DFT results

InP (F-43m) with Bi on 1.56% of the P sites (3.1×10²⁰ cm⁻³), periodic array of neutral dopants, at the undoped r2SCAN+rVV10 lattice, no spin-orbit coupling
functional: TASK on r²SCAN geometries
remark: not checked against measurements
shift of the lowest VBM sublevel (doped − undoped): -0.309 eV
spectral weight of the lowest sublevel of the split valence band edge: 14 %
energy shift upon doping of the second-lowest component of the split valence band maximum: 0.090 eV
spectral weight carried by the second-lowest component of the split valence band maximum: 84 %

amorphous HfO2 with 6.7×10¹⁴ OH/cm², bis(ethylcyclopentadienyl)ruthenium adsorbed on a full inhibitor layer of trimethoxy(propyl)silane (bound by Si(nPr)(OMe)3 + H* → SiC5H13O2* + CH4O; 2.5 per nm²), 1.19 nm² supercell
functional: rev-vdW-DF2//r²SCAN+rVV10
remark: not checked against measurements; one patch of a glass that a learned potential made
adsorption energy of the intact molecule, negative when bound: -0.64 eV